When an ordered monolayer of the carboxylic acid C8H8O2 (R-COOH → RCOO* + ½ H2, R = benzyl) on clean Al(111) single-crystal surface (grafting density 4.84 molecules/nm², 2 per simulation cell) is calculated with rev-vdW-DF2 (remark: not checked against measurements; a thicker slab binds a little more weakly), the energy change per molecule on reaction of the gas with the uncoated surface (negative if energy is released) is -2.08 eV and the reaction energy per unit area relative to the uncoated surface and gas-phase molecules (negative = favorable) is -10.1 eV/nm². When an ordered monolayer of the sulfonic acid C6H6O3S (R-SO3H → RSO3* + H*, R = phenyl, H* on a surface anion) on bare tetragonal SrTiO3(001), TiO2-ended (grafting density 4.95 molecules/nm², 3 per simulation cell) is calculated with BEEF-vdW on rev-vdW-DF2 geometries (remark: not checked against measurements), the energy change per molecule on reaction of the gas with the uncoated surface (negative if energy is released) is -1.53 eV. We ran BEEF-vdW on rev-vdW-DF2 geometries on an ordered monolayer of C6H6O (R-OH → RO* + ½ H2, R = phenyl) on clean Ag(111) single-crystal surface (grafting density 3.97 molecules/nm², 2 per simulation cell) (remark: not checked against measurements) and found that its energy change per molecule on reaction of the gas with the uncoated surface (negative if energy is released) is 0.15 eV and its work function of the bare surface is 4.67 eV. We ran rev-vdW-DF2 on an ordered monolayer of the phosphonic acid C8H19O3P (R-PO(OH)2 → RPO3H* + ½ H2, R = octyl) on clean Re(0001) single-crystal surface (grafting density 3.81 molecules/nm², 1 per simulation cell) (remark: not checked against measurements) and found that its energy change per molecule on reaction of the gas with the uncoated surface (negative if energy is released) is -2.84 eV, its reaction energy per unit area relative to the uncoated surface and gas-phase molecules (negative = favorable) is -10.8 eV/nm² and its work function of the bare surface is 5.27 eV. We ran rev-vdW-DF2 on an ordered monolayer of the alcohol C4H10O (R-OH → RO* + ½ H2, R = butyl) on clean Ni(111) single-crystal surface (grafting density 5.5 molecules/nm², 2 per simulation cell) (remark: not checked against measurements) and found that its energy change per molecule on reaction of the gas with the uncoated surface (negative if energy is released) is -0.70 eV, its reaction energy per unit area relative to the uncoated surface and gas-phase molecules (negative = favorable) is -3.8 eV/nm² and its work function of the bare surface is 5.37 eV. We ran BEEF-vdW on rev-vdW-DF2 geometries on an ordered monolayer of the carboxylic acid C9H18O2 (R-COOH → RCOO* + ½ H2, R = octyl) on bare β-Mo2N(001) (3.69 molecules per nm², 2 per cell) (remark: not checked against measurements; r2SCAN+rVV10's magnetism here may be an artefact; the uncoated surface has a lower, rebuilt form) and found that its energy change per molecule on reaction of the gas with the uncoated surface (negative if energy is released) is -2.57 eV. We ran optB88-vdW on rev-vdW-DF2 geometries on an ordered monolayer of the thiol C12H10S (R-SH → RS* + ½ H2, R = biphenyl-4-yl) on bare Ta(110) (5.21 molecules per nm², 2 per cell) (remark: not checked against measurements) and found that its energy change per molecule on reaction of the gas with the uncoated surface (negative if energy is released) is -3.30 eV. When an ordered monolayer of the carboxylic acid C5H10O2 (R-COOH → RCOO* + H*, R = butyl, H* on a surface anion) on bare hexagonal La2O3(0001) (4.99 molecules per nm², 2 per cell) is calculated with r²SCAN+rVV10 on rev-vdW-DF2 geometries (remark: not checked against measurements; includes a rearrangement of the surface), the energy change per molecule on reaction of the gas with the uncoated surface (negative if energy is released) is -2.31 eV. When an ordered monolayer of the carboxylic acid C7HF5O2 (R-COOH → RCOO* + ½ H2, R = pentafluorophenyl) on bare TiN(100) (2.8 molecules per nm², 1 per cell) is calculated with rev-vdW-DF2 (remark: not checked against measurements), the energy change per molecule on reaction of the gas with the uncoated surface (negative if energy is released) is -2.61 eV, the reaction energy per unit area relative to the uncoated surface and gas-phase molecules (negative = favorable) is -7.3 eV/nm² and the work function of the bare surface is 3.19 eV. When an ordered monolayer of the thiol C7H8S (R-SH → RS* + H*, R = benzyl, H* on a surface anion) on bare rutile SnO2(110) (grafting density 2.33 molecules/nm², 1 per simulation cell) is calculated with r²SCAN+rVV10 on rev-vdW-DF2 geometries (remark: not checked against measurements; sensitive to the slab's thickness), the energy change per molecule on reaction of the gas with the uncoated surface (negative if energy is released) is -2.52 eV. When an ordered monolayer of the phosphonic acid C6H7O3P (R-PO(OH)2 → RPO3H* + H*, R = phenyl, H* on a surface anion) on bare rutile GeO2(110) (4.2 molecules per nm², 3 per cell) is calculated with rev-vdW-DF2 (remark: not checked against measurements; sensitive to the slab's thickness; not every molecule is bonded to the surface; protons moved, so the layer isn't quite the equation's product), the energy change per molecule on reaction of the gas with the uncoated surface (negative if energy is released) is -2.63 eV and the reaction energy per unit area relative to the uncoated surface and gas-phase molecules (negative = favorable) is -11.1 eV/nm². When an ordered monolayer of the phosphonic acid C7H9O3P (R-PO(OH)2 → RPO3H* + ½ H2, R = benzyl) on bare Ir(111) (3.93 molecules per nm², 2 per cell) is calculated with r²SCAN+rVV10 on rev-vdW-DF2 geometries (remark: not checked against measurements; a thicker slab probably binds a little more strongly), the energy change per molecule on reaction of the gas with the uncoated surface (negative if energy is released) is -1.96 eV. We ran r²SCAN+rVV10 on rev-vdW-DF2 geometries on an ordered monolayer of the thiol C11H25NS (R-SH → RS* + ½ H2, R = 11-aminoundecyl) on bare RuAl(110) (3.99 molecules per nm², 1 per cell) (remark: not checked against measurements; r2SCAN+rVV10's magnetism here may be an artefact) and found that its energy change per molecule on reaction of the gas with the uncoated surface (negative if energy is released) is -3.29 eV and its work function of the bare surface is 4.81 eV. We ran optB88-vdW on rev-vdW-DF2 geometries on an ordered monolayer of the amine C6H7N (R-NH2 → RNH2*, R = phenyl) on wurtzite ZnO, clean (10-10) surface (grafting density 2.98 molecules/nm², 1 per simulation cell) (remark: not checked against measurements) and found that its energy change per molecule on reaction of the gas with the uncoated surface (negative if energy is released) is -1.85 eV. When an ordered monolayer of the phosphonic acid C6H6F9O3P (R-PO(OH)2 → RPO3H* + ½ H2, R = 1H,1H,2H,2H-perfluorohexyl) on clean Au(111) single-crystal surface (grafting density 2.29 molecules/nm², 1 per simulation cell) is calculated with rev-vdW-DF2 (remark: not checked against measurements; without the herringbone reconstruction), the energy change per molecule on reaction of the gas with the uncoated surface (negative if energy is released) is -0.80 eV, the reaction energy per unit area relative to the uncoated surface and gas-phase molecules (negative = favorable) is -1.8 eV/nm² and the work function of the bare surface is 5.48 eV. We ran rev-vdW-DF2 on an ordered monolayer of the thiol C6H6S (R-SH → RS* + ½ H2, R = phenyl) on clean Cu(110) single-crystal surface (grafting density 3.19 molecules/nm², 2 per simulation cell) (remark: not checked against measurements; without the metal adatoms that real thiolates bind; a thicker slab binds a little more weakly; a ring has leant over, and binds through its carbons) and found that its energy change per molecule on reaction of the gas with the uncoated surface (negative if energy is released) is -1.92 eV and its reaction energy per unit area relative to the uncoated surface and gas-phase molecules (negative = favorable) is -6.1 eV/nm². We ran optB88-vdW on rev-vdW-DF2 geometries on an ordered monolayer of the phosphonic acid C7H9O3P (R-PO(OH)2 → RPO3H* + H*, R = benzyl, H* on a surface anion) on clean alpha-Al2O3 (0001) (grafting density 5.11 molecules/nm², 2 per simulation cell) (remark: not checked against measurements; protons moved, so the layer isn't quite the equation's product; the molecules pull a cation off the surface, and may etch it) and found that its energy change per molecule on reaction of the gas with the uncoated surface (negative if energy is released) is -3.78 eV. When an ordered monolayer of the phosphonic acid C11H26NO3P (R-PO(OH)2 → RPO3H* + H*, R = 11-aminoundecyl, H* on a surface anion) on bare (-111) surface of the monoclinic polymorph of ZrO2 (grafting density 4.51 molecules/nm², 2 per simulation cell) is calculated with BEEF-vdW on rev-vdW-DF2 geometries (remark: not checked against measurements; a proton has passed between the heads, so the equation gives their average form), the energy change per molecule on reaction of the gas with the uncoated surface (negative if energy is released) is -2.55 eV. We ran rev-vdW-DF2 on an ordered monolayer of the thiol C18H38S (R-SH → RS* + ½ H2, R = octadecyl) on clean Co(0001) single-crystal surface (grafting density 4.76 molecules/nm², 1 per simulation cell) (remark: not checked against measurements) and found that its energy change per molecule on reaction of the gas with the uncoated surface (negative if energy is released) is -3.15 eV, its reaction energy per unit area relative to the uncoated surface and gas-phase molecules (negative = favorable) is -15.0 eV/nm² and its work function of the bare surface is 5.22 eV. When an ordered monolayer of the thiol C2H6S (R-SH → RS* + ½ H2, R = ethyl) on clean Rh(111) single-crystal surface (grafting density 5.36 molecules/nm², 1 per simulation cell) is calculated with optB88-vdW on rev-vdW-DF2 geometries (remark: not checked against measurements), the energy change per molecule on reaction of the gas with the uncoated surface (negative if energy is released) is -1.94 eV. We ran rev-vdW-DF2 on an ordered monolayer of the phosphonic acid C8H19O3P (R-PO(OH)2 → RPO3H* + ½ H2, R = octyl) on clean Ti(0001) single-crystal surface (grafting density 3.85 molecules/nm², 2 per simulation cell) (remark: not checked against measurements; r2SCAN+rVV10's magnetism here may be an artefact; a packing with broken molecules is lower, so the layer may not last; without spin, though the layer may be magnetic) and found that its energy change per molecule on reaction of the gas with the uncoated surface (negative if energy is released) is -4.38 eV and its reaction energy per unit area relative to the uncoated surface and gas-phase molecules (negative = favorable) is -16.9 eV/nm². We ran BEEF-vdW on rev-vdW-DF2 geometries on an ordered monolayer of the thiol C11H22S (R-SH → RS* + H*, R = undec-10-enyl, H* on a surface anion) on clean (10-10) facet of GaN (grafting density 3.04 molecules/nm², 1 per simulation cell) (remark: not checked against measurements) and found that its energy change per molecule on reaction of the gas with the uncoated surface (negative if energy is released) is -3.10 eV. When an ordered monolayer of the carboxylic acid C7H6O2 (R-COOH → RCOO* + H*, R = phenyl, H* on a surface anion) on bare rutile TiO2(110) (grafting density 5.23 molecules/nm², 2 per simulation cell) is calculated with rev-vdW-DF2 (remark: not checked against measurements; sensitive to the slab's thickness; not every molecule is bonded to the surface; protons moved, so the layer isn't quite the equation's product), the energy change per molecule on reaction of the gas with the uncoated surface (negative if energy is released) is -1.64 eV and the reaction energy per unit area relative to the uncoated surface and gas-phase molecules (negative = favorable) is -8.6 eV/nm². When an ordered monolayer of the silanetriol C6H8O3Si (O-H* + R-Si(OH)3 → O-Si(OH)2R* + H2O, R = phenyl) on 4H-SiC (0001) bearing a single OH on each uppermost Si atom (grafting density 3.49 molecules/nm², 2 per simulation cell) is calculated with r²SCAN+rVV10 on rev-vdW-DF2 geometries (remark: not checked against measurements; on the hexagonally stacked one of this polytype's two terraces; the silanes aren't cross-linked), the energy change per molecule on reaction of the gas with the uncoated surface (negative if energy is released) is -0.64 eV.